crystal	space group	theory	static dielectric constant
Al2 I1 Na1 Se3	Cm	r2SCAN+rVV10	6.6
thallium tetrachloroaurate (TlAuCl4)	P-1	r2SCAN+rVV10	10.3
IrSI	F-43m	DFT-r2SCAN	8.9
C6 N6 Os1 Zn2	Immm	r2SCAN+rVV10	4.2